Computed values

With PBEsol, we obtain for PaSi3 (space group Pm-3m) a net magnetization of 0.00 μB/atom.